Computed values

DFT (PBE) run on CaH2O2, sheet finished: lowest ω_opt(Γ) (< 0 if imaginary) = 233.4 1/cm